DFT results

a-InGaZnO$_4$ at a low density of 4.75 g/cm³, O atom (bonded to 1 In and 2 Zn; 3.47 Å from the defect) at an O vacancy holding two H (charge 0; as two H on metals; the missing O was bonded to 2 In, 1 Ga and 1 Zn; nearest metals In at 2.0 Å, Ga at 2.3 Å, In at 2.5 Å, Zn at 2.5 Å and Zn at 3.4 Å) by LAK on r²SCAN geometries (remark: such values missed their lab check; a learned potential made the glass) → NQCC C_Q for ¹⁷O 5.54 MHz